First-principles data

When dissolved Os in RuSi (space group Pm-3m) (rich limits set by the pure elements or spontaneous vacancies, ignoring other compounds) is calculated with RPBE on r²SCAN geometries (remark: the same calculation in r2SCAN missed its lab check; this route is in doubt), the Ru-rich equilibrium activation enthalpy of diffusion via V_Ru, with its most stable site as the zero of energy is 5.28 eV and the activation energy for Ru-vacancy-mediated diffusion at equilibrium under Si-rich conditions, referenced to the most stable site is 4.81 eV. We ran r²SCAN on Ni solute in TiRu (space group Pm-3m) (rich limits set by the pure elements or spontaneous vacancies, ignoring other compounds) (remark: this method missed its lab check; this route is in doubt) and found that its Ru-rich equilibrium activation enthalpy of diffusion via V_Ru, with its most stable site as the zero of energy is 7.58 eV, its activation energy for Ti-vacancy-mediated diffusion at equilibrium under Ru-rich conditions, referenced to the most stable site is 5.00 eV, its activation energy for Ru-vacancy-mediated diffusion at equilibrium under Ti-rich conditions, referenced to the most stable site is 5.26 eV and its Ti-rich equilibrium activation enthalpy of diffusion via V_Ti, with its most stable site as the zero of energy is 9.47 eV.